Calculated properties

α-cristobalite SiO2(101) with 4.9 single silanols per nm², band of the symmetric Si-C stretch of CH3 bonded to Si (mixed with the symmetric Si-O stretch of O bonded to two Si; one mode per cell) at the reacting site before the step O-SiMe3* + MgCp2 → O-Mg(C5H5)* + Si(C5H5)Me3 (earlier: SiMe3(NMe2) binds at O-H and loses NMe2 as HNMe2), 1.6 nm² cell; rev-vdW-DF2 (remark: not checked against measurements; less sure, as it couples to atoms that were held); infrared intensity per cell for polarization perpendicular to the surface: 4.5 km/mol
cubic Y2O3 (Ia-3), C migration by the vacancy mechanism, path: the lowest for long-range travel, on O's site, paired with a vacancy of O, charge -2; DFT-PBEsol (remark: a rival form or path lies close; not checked against measurements); lowest principal value of the elastic dipole difference, saddle point minus orientation-averaged ground state (positive = expansive): -0.1 eV; middle principal value of the elastic dipole difference between the transition state and the orientational average of the ground state, positive for expansion: 4.0 eV; ΔP_max, largest principal elastic dipole of the transition state after subtracting the orientation-averaged ground-state dipole (positive for dilatation of the crystal): 12.9 eV
amorphous oxide with a metal composition of In:Ga:Zn = 1:2:1, O atom (neighbours Ga at 1.79 Å (which has 4 O), Zn at 1.94 Å (4 O), Ga at 2.00 Å (4 O); 2.64 Å from the defect) at interstitial H (charge -1; as H on metal; nearest metals Ga at 1.6 Å, Ga at 2.7 Å, Zn at 2.7 Å, Zn at 3.0 Å and Zn at 3.3 Å); DFT (r2SCAN) (remark: such values missed their lab check; a learned potential made the glass; usually not the lowest form at this charge); C_Q(¹⁷O): 5.31 MHz; quadrupolar asymmetry parameter ηQ: 0.71
hafnium zirconate (Pc), complex formed by F on the O site and Al on the Hf site (F_O–Al_Hf), polar orthorhombic phase, Hf and Zr in alternate (001) planes, charge -1, spin 1/2, on the O site with 2 Hf and 1 Zr at a mean 2.11 Å, about C1 symmetry, nucleus: Al with 5 O at 1.89 to 2.00 Å and 1 F at 1.93 Å, part of the defect, 4.05 Å from the atom with the most spin; DD-PBE0 on HSE06 geometries; ²⁷Al quadrupolar coupling constant: 4.54 MHz; spin-up minus spin-down electron count in the atom's Voronoi cell: 0.000 electrons
clean α-Al2O3(1-102) surface, etch step PF3(g) → F (on 1 Al) + PF2 (on 2 Al and 1 O) (PF3 breaking its P-F bond), A_cell = 1.22 nm²; r2SCAN+rVV10 (remark: the saddle covers only a later part of the step); scissile F–P bond length in the transition structure: 2.25 Å
clean In0.5Ga0.5As(110) surface, surface Ga atom (bonded to 3 As, and to O of the adsorbate; 0.6 Å below the adsorbate-free surface's top heavy atom) beside intact adsorbed acetylacetone (enol), areal coverage of 0.69 per square nanometer; r2SCAN on r2SCAN+rVV10 geometries (remark: the alloy is an ordered stand-in); Bader atomic charge q(Ga) in the electronic ground state: 0.86 e; QTAIM charge of Ga in the presence of the core hole, including the hole's charge: 0.82 e
amorphous In-Ga oxide (In:Ga = 1:5), Ga atom (bonded to 4 O; 3.74 Å from the defect) at an O vacancy (charge 0; the missing O was bonded to 3 Ga; nearest metals Ga at 1.4 Å, Ga at 1.7 Å, Ga at 2.1 Å, Ga at 3.1 Å and Ga at 3.6 Å); LAK on r2SCAN geometries (remark: such values missed their lab check; a learned potential made the glass); ⁷¹Ga NMR quadrupolar coupling parameter C_Q: 29.2 MHz
AlN(10-10) surface with every topmost Al capped by one NH2 and every topmost N by one H, surface N atom (bonded to 2 H and Al, and to Al of the adsorbate; 0.1 Å above the adsorbate-free surface's top heavy atom; one of 2 alike) beside intact adsorbed AlCl3, areal coverage of 1.08 per square nanometer; r2SCAN ΔSCF on r2SCAN+rVV10 geometries (remark: its lab check passed, but had no case like this); N 1s binding energy (referenced to the vacuum level of the adsorbate-free surface, calibrated to one measured line): 403.24 eV; N 1s CLS relative to the substrate component: 2.37 eV; N 1s XPS shift due to initial-state effects, measured from the substrate's own peak: 1.29 eV; final-state component of the N 1s CLS (referenced to the substrate line): 1.08 eV
niobium trialuminide (I4/mmm), D022 structure, uniaxial tension along [001] at a constant hydrostatic pressure of 8 GPa, all other stress components relaxed, stress and strain measured from the hydrostatic state; DFT (r2SCAN); volume strain εV in tension at ε = 1%: 0.7 %; volume strain εV in tension at ε = 2.5%: 1.8 %; volume strain εV in tension at ε = 5%: 3.6 %; volume strain εV in tension at ε = 7.5%: 5.6 %; volume strain εV in tension at ε = 10%: 7.6 %; volume strain εV in tension at ε = 12.5%: 9.6 %
α-Ga2O3 (R-3c), La on Ga's site, neutral, La relaxed off the site; DFT (r2SCAN); length of each of the 3 shortest La–O contacts, counting neighbors of La and of its unrelaxed position: 2.20 Å; La–O stretching force constant for the 3 nearest O atoms among the neighbors of La and of its initial site: 11.1 eV/Å²; La–O distance (4th to 6th nearest O among the neighbors of La and of its initial site): 2.53 Å; k_stretch(La–O) for the 4th–6th closest O to La among those adjacent to it or to its initial site: 2.1 eV/Å²
beta-trisilicon tetranitride (P6_3/m), Ir at an interstitial site (Ir_i), charge +2, spin 1/2, about Ci symmetry, nucleus: Si with 4 N at 1.70 to 1.78 Å, 2.84 Å from the atom with the most spin, mean of 2 alike; hybrid DFT (HSE06); spin-up minus spin-down electron count in the atom's Voronoi cell: -0.001 electrons; net p-electron spin within the atom's projector augmented-wave sphere: -0.001 electrons
reaction Mo((CH3)3CN)(N(CH3)2)2* → Mo((CH3)3CN)(N(CH3)2)* + N(CH3)2* on Mo/N-terminated β-Mo2N(001); harmonic transition-state theory on r2SCAN+rVV10//rev-vdW-DF2 (remark: the same calculation in rev-vdW-DF2 missed its lab check on barriers; the program warned about an electronic state; only an estimate, as no saddle converged); log10 of the forward rate coefficient in s⁻¹ at 200 °C: 7.8; log10 of the forward rate coefficient in s⁻¹ at 300 °C: 8.7; log10 of the forward rate coefficient in s⁻¹ at 400 °C: 9.3; log₁₀(k_−1/s⁻¹), reverse step, per site with θ = 1 for each reacting adsorbate, T = 300 °C: 8.2
aminated monoclinic HfO2(001), with 3.8 bridging NH2 and 3.8 bridging OH per nm², then modified (NH2 replaced by Cl: 3.8 per nm²), recoil ejection of HfCl from the surface, HfCl kicked as a unit along the outward surface normal, shared ligands included, bound by 5 Hf-O and 1 Cl-Hf bonds, Hf 2.26 Å below the topmost atom, 1.06 nm² supercell, T = 0 K; DFT (r2SCAN); mean Bader charge on the bonded O neighbors before the kick: -1.31 e
bare Si(100), with buckled dimers (p(2×2)), band of the antisymmetric deformation of CH3 bonded to N (mixed with the bend of CH bonded to two C and Hf; 12 modes per cell) at the reacting site after the step HfCp(NMe2)3 → Hf(C5H5)(NMe2)2* + NMe2*, 1.2 nm² cell; rev-vdW-DF2 (remark: not checked against measurements; the product may have lower forms); infrared intensity per cell for polarization perpendicular to the surface: 7.4 km/mol
the reaction AlHF2* → AlF2* + H* on Pt(111); RPBE//rev-vdW-DF2 (remark: the saddle is mainly another motion than the bond's breaking; the top lies below the separated reactants or products); reaction barrier measured from the adsorbed reactant: -0.01 eV; apparent activation barrier, referenced to the gas-phase reactant: -0.26 eV
dangling bond on an As atom back-bonded to two Ga atoms close to the As-terminated GaAs(001)/Al2O3 interface, 0.7 Å into the GaAs from interface 1, the upper As-terminated (001) face of GaAs against Al2O3, total charge +1, reaction: As-H → bare As + H in a nearby bond; hybrid DFT (HSE06) (remark: one path at one site in one model; a route with other bond changes is lower; the bonds that change differ from those named; not checked against measurements); transition-state total energy relative to the neutral passivated site plus a hole at the GaAs valence-band edge: 1.7 eV
TaN(100) (cubic, clean, distorted), surface Ta atom (bonded to 5 N, and to C of the adsorbate; 0.6 Å below the adsorbate-free surface's top heavy atom; one of 2 alike) beside reacted CF (split into C (on N and Ta) and F (on Ta)), areal coverage of 0.65 per square nanometer; RPBE ΔSCF on r2SCAN+rVV10 geometries (remark: its lab check passed, but had no case like this; the thin slab distorts; the surface is metastable, as it has a lower form; the slab is probably too thin, so it may be 0.4 eV off; other products may be lower); Ta 4f7/2 CLS relative to the substrate component: -0.08 eV
gaseous MoH(BH2NC(CH3)3)((CH3)3CN)(N(CH3)2)2; ωB97X-D3(BJ) (remark: a species has a lower, rearranged form); electric dipole moment: 2.90 D
amorphous oxide with a metal composition of In:Ga:Zn = 1:4:1, O atom (bonded to 3 Ga; 3.44 Å from the defect) at an O vacancy (charge 0; the missing O was bonded to 2 Ga; nearest metals Ga at 1.7 Å, Ga at 1.7 Å, Zn at 2.7 Å, Ga at 2.9 Å and Zn at 3.1 Å); DFT (r2SCAN) (remark: such values missed their lab check; a learned potential made the glass); C_Q(¹⁷O): 3.30 MHz; quadrupolar asymmetry parameter ηQ: 0.34
4H-carborundum (P6_3mc), complex formed by F at an interstitial site and Ti on the Si site (F_i–Ti_Si), 4H polytype, charge 0, spin 1/2, on the quasi-cubic site of Si, about Cs symmetry, nucleus: C with 4 Si at 1.91 to 1.99 Å and 1 Ti at 2.20 Å, 2.2 Å from the atom with the most spin; DD-PBE0 on HSE06 geometries (remark: this charge is never the stable one); ¹³C Fermi contact term a: -8.44 MHz; anisotropic ¹³C HFC A_aniso (A∥ = A_iso + 2A_aniso): 4.31 MHz; spin-up minus spin-down electron count in the atom's Voronoi cell: 0.057 electrons
the reaction SiH2Cl2* → SiH2Cl* + Cl* on Ru/Si-terminated CsCl-type RuSi(110) precovered with 7.2 Cl per nm², 0.97 nm² cell; RPBE//rev-vdW-DF2 (remark: not checked against measurements; the layer rearranges into a higher form than its reference, and a lower one may exist); reaction energy with each species adsorbed separately: 0.06 eV
(-111)-oriented β-ZrF4 surface, reaction ZrH2* + 2 F* → Zr vacancy + ZrH2F2(g) at a top Zr atom (originally bonded to 6 F), 1.80 nm² slab cell; r2SCAN+rVV10 (remark: not checked against measurements); desorption energy of the volatile etch product: 2.87 eV
interstitial O near the a-SiO2/a-InGaZnO4 interface in structure model 2, 4.0 Å into the amorphous InGaZnO4 from interface 2, bonded to 2 In + 1 Zn at charge +2, bonded to 2 In + 1 Zn at charge -2, Fermi level at the VBM of amorphous InGaZnO4, against O2 molecules; hybrid DFT (HSE06) (remark: one site in one model; the defect moves or rebonds away from this site; not converged with the cell's size; not checked against measurements); defect formation energy in charge state -2: 4.25 eV
monoclinic zirconium oxide, complex formed by Si on the Zr site and N on the O site (Si_Zr–N_O), charge 0, spin 1/2, on the O site with 4 Zr at a mean 2.21 Å, about C1 symmetry, nucleus: Zr with 6 O at 2.00 to 2.27 Å and 1 N at 2.86 Å, 2.86 Å from the atom with the most spin; hybrid DFT (HSE06) (remark: this charge is never the stable one); quadrupolar coupling constant of ⁹¹Zr: -55.4 MHz; electric field gradient asymmetry parameter: 0.22; spin-up minus spin-down electron count in the atom's Voronoi cell: 0.004 electrons; net p-electron spin within the atom's projector augmented-wave sphere: 0.001 electrons
Al vacancy near the heterointerface of Al0.25Ga0.75N grown pseudomorphically on GaN(0001), 6.1 Å into the Al0.25Ga0.75N from interface 2, the N face, (000-1), of GaN against Al0.25Ga0.75N, at a site bonded to 4 N, Fermi level at the VBM of GaN, against fcc Al; HISS (remark: one site in one model; a broken-symmetry spin state; a hybrid's energy for a metal is a doubtful reference; not checked against measurements); defect formation energy in charge state +1: 8.73 eV
GaAlAs2 (P-4m2) with Zn on 12.5% of the Al sites (1.4×10²¹ cm⁻³), ordered alloy, periodic array of neutral dopants, at the undoped r2SCAN lattice, no spin-orbit coupling; DFT (r2SCAN) (remark: not checked against measurements); Fermi level position below the valence band maximum of the undoped host at the same hole concentration with a jellium background: 0.285 eV
hydrogen interstitial (H_i) in a-In-Al-Zn-O with In:Al:Zn = 3:1:2, N = 154 atoms, sample 2, EF − E_CBM = 0, with respect to ½H2; HISS (remark: a learned potential made the glass; not checked against measurements; includes a lasting rearrangement of the glass); formation energy of a hydroxyl with two nearby trapped electrons at the most stable site in charge state -1: -0.36 eV
Ge(111), with one H on each top Ge atom, after replacing 0.8 H per nm² by Cl, reaction H(surface) + HCl(g) → Cl(surface) + H2(g), 1.25 nm² cell; RPBE//r2SCAN+rVV10 (remark: r2SCAN+rVV10 missed its lab check on metals); mean ΔE_rxn from zero up to this coverage: -0.58 eV
antimony tritelluride, PKA on the Te sublattice, tetradymite structure, primary knock-on with 6 Sb bonds, 140 atoms at 0 K, r2SCAN+rVV10 cell, initial momentum along [0.07 -1 0.93 0.13], 47° from the nearest bonded neighbour, 1.9 Å impact parameter on the Te atom 4.0 Å ahead; r2SCAN molecular dynamics (remark: not checked against measurements; from the kinematics of one head-on collision with a free atom); E_min of H ions to transfer Ed (any surviving defect): 402 eV; E_min of He ions to transfer Ed (any surviving defect): 106 eV; E_min of B ions to transfer Ed (any surviving defect): 43.4 eV; E_min of F ions to transfer Ed (any surviving defect): 27.7 eV; E_min of Ar ions to transfer Ed (any surviving defect): 17.2 eV; E_min of As ions to transfer Ed (any surviving defect): 13.4 eV
P on Ge's site with added H near the interface of pseudomorphic Si0.5Ge0.5 on Si(001), 3.5 Å into the Si0.5Ge0.5 from interface 1; HISS (remark: one site in one model; a metastable level in HSE06; the passivant doesn't stay bonded at the defect; the same calculation in HSE06 missed its lab check); trap energy ET − EV for the +2/+1 transition, with respect to the Si0.5Ge0.5 valence band: 0.09 eV
gas-phase dissociative ionization e⁻ + TiCl3(NMe2) → TiCl3 + NMe2⁺ (rearranged) + 2 e⁻; PBE0-D3(BJ)//ωB97X-D3(BJ) (remark: not checked against measurements); 0 K thermochemical threshold energy: 8.88 eV
Si dangling bond (backed by two C and one N) with added SH near the interface of nitrided SiO2 on 4H-SiC(11-20), depth 0.7 Å in 4H-SiC, interface 2; hybrid DFT (HSE06) (remark: one site in one model); net spin moment, q = 0: 0.00 Bohr magnetons